When Ti5RhSb2 (I4/mcm) is calculated with r²SCAN+rVV10, the density is 6.87 g/cm³, the formation energy with respect to competing phases is 47 meV/atom, the cohesive energy (E_coh) is 5.09 eV per atom and the density of states at the Fermi level is 1.03 per eV per atom.

We ran r²SCAN+U on Ca12Fe8HfZr7Si4O48 (P-1) and found that its density is 4.34 g/cm³ and its formation energy with respect to competing phases is 0 meV/atom.

When Pt2Cu (Pnma) is calculated with DFT (r2SCAN), the density is 17.67 g/cm³, the formation energy with respect to competing phases is 27 meV/atom, the cohesive energy (E_coh) is 5.21 eV per atom and the density of states at the Fermi level is 0.75 per eV per atom.

When Ta3Ru3Pt2 (Pmmm) is calculated with DFT (r2SCAN), the density is 16.66 g/cm³, the formation energy with respect to competing phases is 29 meV/atom, the cohesive energy (E_coh) is 7.30 eV per atom and the density of states at the Fermi level is 0.67 per eV per atom.

We ran r²SCAN+rVV10 on CdAlAsSe (R3m) and found that its density is 4.85 g/cm³, its formation energy with respect to competing phases is 11 meV/atom and its cohesive energy (E_coh) is 3.37 eV per atom.

When TbFe2Al (P-3m1) is calculated with DFT (r2SCAN), the density is 7.34 g/cm³, the formation energy with respect to competing phases is 67 meV/atom and the density of states at the Fermi level is 0.60 per eV per atom.

When Sc5Sb2Te2 (Cmce) is calculated with r²SCAN+rVV10, the density is 5.70 g/cm³, the formation energy with respect to competing phases is 84 meV/atom, the cohesive energy (E_coh) is 4.62 eV per atom and the density of states at the Fermi level is 0.84 per eV per atom.

We ran r²SCAN+rVV10 on Zn2GeTe4 (I-42m) and found that its density is 5.60 g/cm³, its formation energy with respect to competing phases is 17 meV/atom and its cohesive energy (E_coh) is 2.80 eV per atom.

When ReGa31Sb8As24 (R3m) is calculated with DFT (r2SCAN), the density is 5.49 g/cm³, the formation energy with respect to competing phases is 69 meV/atom and the cohesive energy (E_coh) is 3.21 eV per atom.

When LaSnO (P4/nmm) is calculated with r²SCAN+rVV10, the density is 6.55 g/cm³, the formation energy with respect to competing phases is -52 meV/atom, the cohesive energy (E_coh) is 5.92 eV per atom and the density of states at the Fermi level is 0.20 per eV per atom.

We ran DFT (r2SCAN) on CuGeF6 (I4/mmm) and found that its density is 3.76 g/cm³, its formation energy with respect to competing phases is 36 meV/atom and its cohesive energy (E_coh) is 3.94 eV per atom.

We ran DFT (r2SCAN) on Na2TeO4 (Pbcn) and found that its density is 4.34 g/cm³, its formation energy with respect to competing phases is -22 meV/atom and its cohesive energy (E_coh) is 3.81 eV per atom. When it is measured, the density is 4.28 g/cm³ (orthorhombic, measured density).

We ran DFT (r2SCAN) on Pd3Sb (Pmma) and found that its density is 11.29 g/cm³, its formation energy with respect to competing phases is 40 meV/atom, its cohesive energy (E_coh) is 4.10 eV per atom and its density of states at the Fermi level is 0.53 per eV per atom.

We ran DFT (r2SCAN) on NaBa3IrO6 (R-3c) and found that its density is 6.80 g/cm³, its formation energy with respect to competing phases is -66 meV/atom and its cohesive energy (E_coh) is 5.10 eV per atom.

We ran DFT (r2SCAN) on γ-Fe2WO6 and found that its density is 6.89 g/cm³, its formation energy with respect to competing phases is 23 meV/atom and its cohesive energy (E_coh) is 5.76 eV per atom.

We ran hybrid DFT (HSE06) on Hf2InN (P6_3/mmc) and found that its density is 12.03 g/cm³ and its formation energy with respect to competing phases is -35 meV/atom.